crystal, symmetry, system, method, result, experiment
CsMnS2, #2, -, DFT-r2SCAN, cell volume per atom 31.0 A^3/atom, -
LiNi7, #225, transition: Curie, PBE force theorem, Curie-Weiss temperature Θ_CW from force-theorem exchange parameters 358 K; spin-wave bandwidth (magnetic force theorem) 451 meV; force-theorem spin wave stiffness coefficient 671 meV Å², -
CsTl4I5, #63, -, DFT-PBE, calculated E_g (direct) 2.49 eV, -
CrBeB, #189, -, DFT-PBE, compression modulus 244 GPa, -
La2Fe2N5, P4/mmm, -, DFT-r2SCAN, elastic shear modulus 83 GPa; Young's modulus (Y) 215 GPa, -
Ca2ScRuO6, P21/c, -, DFT-r2SCAN, cell volume per atom 11.8 A^3/atom, -
FeSc4Al3O12, P-6m2, -, r2SCAN+U, largest local moment 3.77 μ_B; J_s 0.00 T; energy gain of the FM state over the most stable alternative spin configuration -253 meV per magnetic atom, -
Cs3Cr3Sn2Bi6Sb, #6, -, DFT-r2SCAN, net magnetic moment μ 0.00 μB/atom, -
BaCo2O4, #44, -, r2SCAN+U, largest local moment 2.69 μ_B; J_s 0.00 T; energy gain of the FM state over the most stable alternative spin configuration -273 meV per magnetic atom, -
MnI2, P-3m1, -, r2SCAN+rVV10, mass density 5.12 g/cm^3; cohesive energy (E_coh) 2.94 eV/atom, "density = 5.04 g/cm³ (hexagonal, 298 K), cohesive energy = 2.64 eV per atom (heats of formation)"
CsK2Au3Bi2, C2/m, -, DFT-HSE06, calculated band gap E_g 1.24 eV, -
Ti3S2Br6, #164, -, r2SCAN+rVV10, mass density 4.24 g/cm^3; E_hull (compound itself excluded from the hull) 24 meV atom⁻¹; cohesive energy (E_coh) 4.15 eV/atom; density of states at the Fermi level 0.19 per eV per atom, -
MnCoPt2, #123, -, r2SCAN+rVV10, net magnetic moment μ 0.00 μB/atom, -
Ag2BeSiS4, #82, -, DFT-r2SCAN, net magnetic moment μ 0.00 μB/atom, -
Sr3PBr3, #221, -, r2SCAN+rVV10, formation enthalpy -2.08 eV/atom, -
LiLa3O, #221, -, DFT-r2SCAN, mass density 5.48 g/cm^3; E_hull (compound itself excluded from the hull) 74 meV atom⁻¹; cohesive energy (E_coh) 4.40 eV/atom; density of states at the Fermi level 0.97 per eV per atom, -
TiBe4C3, #166, -, "a learned potential, which relaxed it where DFT didn't", "equilibrium volume predicted by a machine-learned interatomic potential 7.56 A^3/atom; energy of formation from structural optimisation using only a machine-learning force field -0.459 eV/atom; E_hull (ML potential only, no DFT relaxation) 30 meV atom⁻¹", -
Li2BaMg2Ge2, R-3m, -, DFT-PBE, formation enthalpy -0.44 eV/atom, -
Nb2SiTe4, #14, -, DFT-PBE, net magnetic moment μ 0.00 μB/atom, -
NaMnO2, C2/c, -, r2SCANh, calculated E_g (direct) 2.37 eV; mass density 4.37 g/cm^3, "NaMnO2 (β, Pmmn): density = 4.2 g/cm³"
RbMgAs, #194, -, r2SCAN+rVV10, compression modulus 28 GPa, -
YCu3Se3, #148, -, DFT-r2SCAN, mass density 6.20 g/cm^3; E_hull (compound itself excluded from the hull) 17 meV atom⁻¹; cohesive energy (E_coh) 4.21 eV/atom, "YCu3Se3 (trigonal, Cu2Gd2/3Se2 type): density = 6.14 g/cm³ (X-ray)"
LiMoF6, #225, -, DFT-r2SCAN, mass density 3.06 g/cm^3; cohesive energy (E_coh) 4.42 eV/atom, -
LaIn3, #221, -, DFT-r2SCAN, mass density 7.41 g/cm^3; cohesive energy (E_coh) 3.37 eV/atom; density of states at the Fermi level 0.576 per eV per atom, -